DFT-r2SCAN predicts that Mg-doped Σ5 (310)[001] symmetric tilt grain boundary of bcc Mo (areal solute density 1/0.78 nm⁻²) (remark: not checked against measurements) has an energy change on moving the solute from a substitutional site in bulk Mo to its most stable site on either fracture surface of -2.14 eV.
DFT-r2SCAN gives P at the Mo/TiN coincidence phase boundary, (110) plane of Mo against the Ti-terminated (111) plane of TiN (1 solute per 0.98 nm², 14:13 surface unit cell match, twist angle 0.8°, TiN strain 0.2% and -2.7%) (remark: not checked against measurements; an idealized interface, with no sites tried inside the TiN) a fracture-surface segregation energy of a solute from a substitutional site in bulk Mo to the TiN fracture surface, negative if bound of -2.25 eV.